1. α-cristobalite SiO2(101) with 4.9 single silanols per nm², reaction O-TaCl4* + AlEt3 → O-TaEtCl3* + AlEt2Cl (ligand swap with a co-reactant; following O-H* + TaCl5 → O-TaCl4* + HCl; the grafted Ta is bonded to one O and one OH of the surface), 1.63 nm² cell: HSE06-D3(BJ)//r2SCAN+rVV10 with a ωB97M-V cluster correction (remark: not checked against measurements) reaction energy (from the separated reactants to the separated products) -0.39 eV, reaction energy (from the separated reactants to the adsorbed products, before desorption) -1.87 eV, desorption energy of the gaseous product 1.48 eV
2. CHNH$_2$* → CHNH* + H* on θ-CuAl$_2$(101) (Al/Cu-terminated): r2SCAN+rVV10//rev-vdW-DF2 (remark: not checked against measurements) reaction energy (each species adsorbed separately) -0.37 eV
3. (000$\bar{1}$) face of 4H-SiC with one hydrogen atom bonded to every surface carbon atom, etch step (*Si)3CH + F2(g) → (*Si)2CHF + *SiF (F2 breaking the C-Si back bond), 0.98 nm² surface cell: r2SCAN+rVV10 (remark: not checked against measurements; on the hexagonally stacked one of this polytype's two terraces) reaction energy (from the separated reactants to the product) -2.19 eV
4. Al(CH3CH(CH2)CH3)Cl2* → AlCl2* + CH3CH(CH2)CH3* on the Al-terminated D0_23-ZrAl3(110) surface: rev-vdW-DF2 (remark: this method puts whole depositions too far uphill) reaction energy (each species adsorbed separately) 0.32 eV
5. otherwise clean germanium (001)-(2×1) surface, reaction Al(CH3)2* → AlCH3* + CH3* (decomposition of an adsorbed fragment; the group's CH3 moves to a surface Ge atom that is three or more bonds from its site, and its Al atom bonds to a surface Ge atom that is two bonds from its site) at the two atoms of one dimer (Ge-Al(CH3)2 and Ge-CH3), 2.56 nm² surface cell: r2SCAN+rVV10 (remark: not checked against measurements) reaction energy (to the product, at the best site found) -0.66 eV
6. the reaction Al(iPr-amd)(CH3)2* → Al(CH3)2* + iPr-amd* on Al/Cu-terminated η2-CuAl(001) (axes b < c < a), iPr-amd: N,N'-diisopropylacetamidinate: r2SCAN+rVV10//rev-vdW-DF2 (remark: this method puts whole depositions too far uphill) reaction energy (each species adsorbed separately) -0.52 eV
7. the reaction Hf(CH3)* → Hf* + CH3* on Si-terminated HfSi(210) (axes b < c < a): rev-vdW-DF2 (remark: this method puts whole depositions too far uphill) reaction energy (each species adsorbed separately) 1.05 eV
8. elementary step Pt(acac)* + O* → Pt* + CH$_3$C(O)$_2$CHC(CH$_3$)O* on the Pt(111) surface, acac: acetylacetonate: rev-vdW-DF2 (remark: this method puts whole depositions too far uphill) reaction energy (each species adsorbed separately) 0.81 eV
9. CH$_3$NC(CH$_3$)O* → CH$_3$C(O)NCH$_2$* + H* on Co(0001): optB88-vdW//rev-vdW-DF2 (remark: not checked against measurements) reaction energy (each species adsorbed separately) 0.09 eV
10. Ir(CH$_2$CHCH$_2$)$_3$* + O* → Ir(CH$_2$CHCH$_2$)$_2$(CH$_2$CHCH)* + OH* on Ir(100): rev-vdW-DF2 (remark: this method puts whole depositions too far uphill) reaction energy (each species adsorbed separately) -3.85 eV
11. CH$_3$CH$_2$CH$_2$CH$_2$* dissociation to CH$_3$CH$_2$CH$_2$CH* + H* on the CoSi$_2$(110) surface exposing both Co and Si: RPBE//rev-vdW-DF2 (remark: not checked against measurements) reaction energy (each species adsorbed separately) 0.15 eV
12. Hf(NH$_2$)I(a) → HfI(a) + NH$_2$(a), HfN(100), Hf/N termination: rev-vdW-DF2 (remark: this method puts whole depositions too far uphill) reaction energy (each species adsorbed separately) 1.42 eV